DFT results

With DFT-r2SCAN, we obtain for the N(i)^× defect in CuAu-ordered AlGaN2 (cell size N_atoms = 32) a net spin moment of the cell of 1 μB and a largest spin moment on one atom of 0.333 μB.
Calculations on the As(S) defect (site 3 of 3) in a sheet of Hf4ZrS10 (10% As substitution) with PW91 (remark: doubtful) yield a net spin moment of the cell of 0.194 μB and a largest spin moment on one atom of 0.038 μB.
Calculations on the V(C)^× defect (site 2 of 4) in SnSi3C4 (P3m1, #156) (cell size N_atoms = 32) with DFT (LDA) (remark: doubtful) yield a net spin moment of the cell of 0.468 μB and a largest spin moment on one atom of 0.079 μB.
Calculations on N substituting for O (site 3 of 4) in LuScSi2O7 (C2) (1 in 21) with DFT-PBEsol yield a net spin moment of the cell of 1 μB and a largest spin moment on one atom of 0.460 μB.
With rVV10, we obtain for the I(S) defect (site 3 of 5) in Hf3ZrS5Se3 (Pm, #6) (sublattice concentration 1/10) (remark: doubtful) a net spin moment of the cell of 0.331 μB and a largest spin moment on one atom of 0.066 μB.
With DFT-PBEsol, we obtain for the Cd(Y) defect in lanthanum yttrium oxide (LaYO3) (P3m1, #156) (sublattice concentration 1/6) a net spin moment of the cell of 1 μB and a largest spin moment on one atom of 0.099 μB.
With DFT (LDA), we obtain for the Zr(Co)^× defect (site 1 of 2) in G-phase Zr6Co7Al16 (cell size N_atoms = 29) (remark: doubtful) a net spin moment of the cell of 0.000 μB.
With DFT-r2SCAN, we obtain for the P(S) defect (next to 2 Zn) in MgCd2ZnS2O2 (Amm2, #38) (sublattice concentration 1/8) a net spin moment of the cell of 1 μB and a largest spin moment on one atom of 0.253 μB.
Calculations on a neutral O vacancy (next to 2 Ti and 1 V) in HfTi2VO8 (P2/m) (24-atom cell) with WC yield a net spin moment of the cell of 4 μB and a largest spin moment on one atom of 1.686 μB.
Calculations on the Al(Hg) defect (site 3 of 3) in Cd2Hg3Te5 (R3m, #160) (16.7% Al substitution) with revPBE+D3(BJ) (remark: doubtful) yield a net spin moment of the cell of 0.280 μB and a largest spin moment on one atom of 0.208 μB.
With DFT-PBE, we obtain for the V(F)^× defect in rutile magnesium fluoride (cell size N_atoms = 24) a net spin moment of the cell of 1 μB and a largest spin moment on one atom of 0.021 μB.
With mBJ, we obtain for a neutral N vacancy (site 1 of 2) in β-Si3N4 (P63/m) (28-atom cell) (remark: doubtful) a net spin moment of the cell of 1 μB.